{"formula": "Mn2FeAl", "sg": "Imm2", "xc": "r2SCAN", "volume [Å³/atom]": 12.9}
{"formula": "YSc3O6", "sg": "Ia-3, No. 206", "case": "substitutional vanadium impurity at the Sc site", "xc": "r2SCAN, against HSE06's band edges", "defect's donor level, below the conduction-band bottom [eV]": 2.62, "defect's acceptor level, above the valence-band top [eV]": 4.25, "defect's deepest level, from the nearer band edge [eV]": 2.62}
{"formula": "ZrMoO4", "sg": "C2/m, No. 12", "xc": "vdW-DF-cx", "density [g/cm³]": 6.10, "energy above competing phases [meV/atom]": 130}
{"formula": "La3O3Se", "sg": "R-3, No. 148", "xc": "r2SCAN", "magnetic moment [μB/atom]": 0.00}